| Compound | Space group | Method | Remark | Highest polar longitudinal frequency [cm-1] |
|---|---|---|---|---|
| SrS4O13 | C2/c | r2SCAN meta-GGA | - | 1449 |
| SbSBr (antimony sulfobromide) | Pnma | r2SCAN and r2SCAN+rVV10 | - | 333 |
| Na2Cu5Si4O14 | P-1 | PBEsol+U | - | 1048 |
| KCa12Si4O18(SO4)2F | R-3m | r2SCAN meta-GGA | - | 1169 |
| BaCo2(AsO4)2 | R-3 | r2SCAN+U and HSE06 | - | 909 |
| Cs2Al2As2O7 | Imm2 | r2SCAN meta-GGA | - | 965 |
| RbVBP2O8(OH) | P21/c | r2SCAN+U and HSE06 | - | 3773 |
| Tb5O4(SeO3)2Cl3 | C2/m | r2SCAN meta-GGA | - | 946 |
| GeWF6 | R-3 | r2SCAN+U and HSE06 | has imaginary modes | 601 |
| CdSb-type zinc monoantimonide | - | r2SCAN meta-GGA | - | 202 |
| MnSeO3 | P21/c | r2SCAN+U and HSE06 | - | 890 |
| SrCa5O6 | C2/m | r2SCAN meta-GGA | - | 552 |
| La2BiO5 | C2 | r2SCAN meta-GGA | - | 591 |
| hambergite (Be2(BO3)(OH)) | - | r2SCAN meta-GGA | - | 3600 |
| PrOI (praseodymium oxyiodide) | P4/nmm | r2SCAN and r2SCAN+rVV10 | - | 536 |
| Sr3BiP | Pnma | r2SCAN and r2SCAN+rVV10 | - | 281 |